Simulation summary

Crystal, Symmetry, Functional, Remark, Result
monoclinic KNaNb₂S₆, Cm, PBEsol, -, G_H 17.12 GPa; Hill Young's modulus E_H 44.18 GPa; VRH Poisson's ratio 0.290; v_L (polycrystal) 4.178 km s⁻¹; polycrystalline shear wave velocity 2.272 km s⁻¹; Debye temperature Θ_D from the average sound velocity 269.2 K
tetragonal V₂Ir₃Zn, P4/mmm, PET-OMat-S (machine-learned potential), -, G_H 99.31 GPa; Hill Young's modulus E_H 259.7 GPa; elastic constant C11 378.1 GPa; elastic constant C12 129.4 GPa; elastic constant C13 173.5 GPa; elastic constant C33 313.2 GPa
tetragonal Th₂NBiO, I-4m2, r2SCAN, -, G_H 47.89 GPa; Hill Young's modulus E_H 124.0 GPa; elastic constant C11 212.3 GPa; elastic constant C12 52.39 GPa; elastic constant C13 58.25 GPa; elastic constant C33 150.4 GPa
orthorhombic Cd₄SeTe₃, Amm2, PET-OMAD-S (machine-learned potential), -, G_H 13.56 GPa; Hill Young's modulus E_H 36.78 GPa; VRH Poisson's ratio 0.356; v_L (polycrystal) 3.238 km s⁻¹; polycrystalline shear wave velocity 1.530 km s⁻¹; Debye temperature Θ_D from the average sound velocity 160.3 K
pyrite-type palladium diselenide, -, PBEsol, "doubtful: differences from other cells or methods may come from unequal k-meshes, smearings or other settings", G_H 24.08 GPa; Hill Young's modulus E_H 66.71 GPa; elastic constant C11 123.2 GPa; elastic constant C12 83.76 GPa; elastic constant C44 27.51 GPa
orthorhombic MnNiZnCd₅, Amm2, PET-OMat-S (machine-learned potential), -, G_H 31.21 GPa; Hill Young's modulus E_H 82.92 GPa; frequency of the highest optical mode at Γ in the computed cell 200.2 cm-1; VRH Poisson's ratio 0.329; v_L (polycrystal) 3.738 km s⁻¹; polycrystalline shear wave velocity 1.889 km s⁻¹
orthorhombic CrNi₃Mo₄B₄, Aem2, PET-OMat-S (machine-learned potential), -, G_H 110.4 GPa; Hill Young's modulus E_H 289.7 GPa; frequency of the highest optical mode at Γ in the computed cell 662.6 cm-1; mixing enthalpy with respect to P4/nbm CrMoB and P4/nbm NiMoB 27.09 meV per atom; VRH Poisson's ratio 0.312; v_L (polycrystal) 6.890 km s⁻¹
trigonal SiGeBi₂Te₆, P31m, MACE-MPA-0+D3(BJ) (machine-learned potential), -, G_H 15.57 GPa; Hill Young's modulus E_H 39.66 GPa; frequency of the highest optical mode at Γ in the computed cell 363.0 cm-1; mixing enthalpy with respect to P-31m SiBiTe₃ and P-31m GeBiTe₃ 1.821 meV per atom; VRH Poisson's ratio 0.273